crystal	symmetry	theory	average Mo-site bond length (8 nearest neighbors) [Å]
MoCr3As4	P2/m, #10	DFT-PBEsol	2.625